[DFT (PBEsol)] GePdPtSi (space group P2₁/m), Sb substitutional on Ge (SbGe), site fraction 1/8: DOS near E_F (about ±0.4 eV) = 0.288 states/eV per atom
[MACE-MPA-0 (machine-learned potential)] MgPtO2 (space group R-3m): average volume per atom = 11.8 A^3/atom
[DFT (PBEsol)] PtZnGa2Al2 (space group R3m), neutral Pt-on-Ga antisite (4-fold site), 24-atom cell: DOS near E_F (about ±0.4 eV) = 0.357 states/eV per atom
[r²SCAN+D3(BJ)] GaN₃Sc₂ (space group Immm): bulk modulus B = 221 GPa